1. Fr2 O6 S2 in P6₃mc: r²SCAN 3p orbital population per S atom (occupied states) 1.8, VBM-referenced center of mass of the occupied S 3p partial DOS -6.25 eV, 2p orbital population per O atom (occupied states) 4.9, VBM-referenced center of mass of the occupied O 2p partial DOS -2.63 eV
2. C₁₀H₂₆O₆P₂Sn in P1̄: r2SCAN+rVV10 2p orbital population per C atom (occupied states) 3.2, VBM-referenced center of mass of the occupied C 2p partial DOS -3.52 eV, 3p orbital population per P atom (occupied states) 1.5, VBM-referenced center of mass of the occupied P 3p partial DOS -5.60 eV, 2p orbital population per O atom (occupied states) 4.8, VBM-referenced center of mass of the occupied O 2p partial DOS -3.05 eV
3. Pd4AlSb in Pnma: r²SCAN 5p orbital population per Sb atom (occupied states) 3.2, normalized first moment of the occupied Sb 5p projected density of states about EF -4.38 eV
4. Nb4 Pt1 Ta5 in P4/mmm: r²SCAN 5d orbital population per Ta atom (occupied states) 3.9, normalized first moment of the occupied Ta 5d projected density of states about EF -1.89 eV, 4d orbital population per Nb atom (occupied states) 4.3, normalized first moment of the occupied Nb 4d projected density of states about EF -1.76 eV, 5d orbital population per Pt atom (occupied states) 8.8, normalized first moment of the occupied Pt 5d projected density of states about EF -4.39 eV
5. C8H8N2O4S2 in P21/c: r2SCAN+rVV10 2p orbital population per C atom (occupied states) 2.3, VBM-referenced center of mass of the occupied C 2p partial DOS -6.13 eV, 1s orbital population per H atom (occupied states) 0.6, VBM-referenced center of mass of the occupied H 1s partial DOS -5.62 eV, 2p orbital population per O atom (occupied states) 4.4, VBM-referenced center of mass of the occupied O 2p partial DOS -4.47 eV
6. Cu4 Sc1 Zn1 in F4̄3m: r²SCAN 3d orbital population per Sc atom (occupied states) 2.1, normalized first moment of the occupied Sc 3d projected density of states about EF -2.40 eV, 3d orbital population per Cu atom (occupied states) 9.8, normalized first moment of the occupied Cu 3d projected density of states about EF -3.26 eV, 3d orbital population per Zn atom (occupied states) 10, normalized first moment of the occupied Zn 3d projected density of states about EF -7.38 eV
7. RbSeO3F in Pnma: r²SCAN 2p orbital population per F atom (occupied states) 5.5, VBM-referenced center of mass of the occupied F 2p partial DOS -3.88 eV
8. Ge1 Mg1 Ni1 Rh1 in F4̄3m: r²SCAN 4p orbital population per Ge atom (occupied states) 3.3, normalized first moment of the occupied Ge 4p projected density of states about EF -4.60 eV
9. Ba3 Bi1 O9 Rh2 in P3̄m1: r²SCAN 4d orbital population per Rh atom (occupied states) 6.9, normalized first moment of the occupied Rh 4d projected density of states about EF -3.86 eV, 2p orbital population per O atom (occupied states) 5.1, normalized first moment of the occupied O 2p projected density of states about EF -3.14 eV
10. Ba2RhTaO6 in Fm-3m: r²SCAN 2p orbital population per O atom (occupied states) 5.1, VBM-referenced center of mass of the occupied O 2p partial DOS -3.47 eV
11. Sr4CaAg in P4/mmm: r²SCAN 4d orbital population per Ag atom (occupied states) 9.9, normalized first moment of the occupied Ag 4d projected density of states about EF -4.81 eV
12. TaNbAu4 in Cmmm: r²SCAN 5d orbital population per Ta atom (occupied states) 4.0, normalized first moment of the occupied Ta 5d projected density of states about EF -2.54 eV, 4d orbital population per Nb atom (occupied states) 4.4, normalized first moment of the occupied Nb 4d projected density of states about EF -2.37 eV, 5d orbital population per Au atom (occupied states) 9.6, normalized first moment of the occupied Au 5d projected density of states about EF -4.98 eV
13. Cu2 Ga2 Sc1 in P4/nmm: r²SCAN 4p orbital population per Ga atom (occupied states) 2.7, normalized first moment of the occupied Ga 4p projected density of states about EF -3.10 eV
14. Ni3 Pd1 Ti8 in P4/mmm: r²SCAN 3d orbital population per Ti atom (occupied states) 2.9, normalized first moment of the occupied Ti 3d projected density of states about EF -1.56 eV, 3d orbital population per Ni atom (occupied states) 8.8, normalized first moment of the occupied Ni 3d projected density of states about EF -2.49 eV, 4d orbital population per Pd atom (occupied states) 9.2, normalized first moment of the occupied Pd 4d projected density of states about EF -4.02 eV
15. In4 La1 Pt2 Sr1 in Amm2: r²SCAN 5d orbital population per La atom (occupied states) 2.1, normalized first moment of the occupied La 5d projected density of states about EF -2.55 eV, 4f orbital population per La atom (occupied states) 0.2, normalized first moment of the occupied La 4f projected density of states about EF -1.84 eV, 5d orbital population per Pt atom (occupied states) 9.1, normalized first moment of the occupied Pt 5d projected density of states about EF -3.35 eV
16. Al1 Ba1 Mg1 Si2 in I4̄m2: r²SCAN 5p orbital population per Ba atom (occupied states) 6.0, normalized first moment of the occupied Ba 5p projected density of states about EF -13.59 eV, 3p orbital population per Al atom (occupied states) 2.3, normalized first moment of the occupied Al 3p projected density of states about EF -4.01 eV, 3p orbital population per Si atom (occupied states) 3.5, normalized first moment of the occupied Si 3p projected density of states about EF -2.78 eV